Calculated properties

crystal	symmetry	theory	remark	alloy formation enthalpy from the P1 parent compounds Ta2Se8ICl and Nb2Se8ICl [meV atom⁻¹]
triclinic ordered Ta0.5Nb0.5Se4I0.5Cl0.5	P1	LDA	doubtful: it includes the strain energy of another functional's geometry	-0.366